DFT results

zinc-blende InAs (space group F-43m), interstitial B, charge +1 by r²SCAN (remark: the host's gap nearly or wholly closes in this functional) -> minimum principal value of the onsite force-constant tensor Φii of the boron atom 1.7 eV/Å², middle eigenvalue of the on-site force-constant matrix of B 1.7 eV/Å², on-site spring constant k_max of boron in the direction of greatest stiffness 33.9 eV/Å²